P42/mnm SnO2(100) on P42/mnm Bi2MgO6(100)
functional: r²SCAN+rVV10
work of separation: 2.96 J/m²
shortest distance across: 2.03 Å
interface dipole: 0.36 eV

V2O5(001) (P21/m) on top of Ge2As2Te5(0001) (P-3m1)
functional: r²SCAN+rVV10
work of separation: 0.40 J/m²
shortest distance across: 2.90 Å
interface dipole: 2.64 eV

MgGeAs2(100) (I-42d) on top of MgGeP2(100) (I-42d), coincidence cell 3
functional: r²SCAN+rVV10
work of separation: 2.02 J/m²
shortest distance across: 2.33 Å
interface dipole: -0.01 eV

C40-type VSi2(0001) covered by Ag(111)
functional: r²SCAN+rVV10
work of separation: 2.00 J/m²
work of adhesion (at most twice the metal's surface energy): 2.00 J/m²
contact angle: 52 degrees
spacing: 2.29 Å